First-principles data

According to SevenNet-l3i5 (machine-learned potential), Cr2 Ga1 In1 O8 [Imm2, orthorhombic] (at the lattice parameters of Mo₂InGaO₈) (remark: without LO-TO splitting) has a top zone-centre optical mode of 590 cm^-1.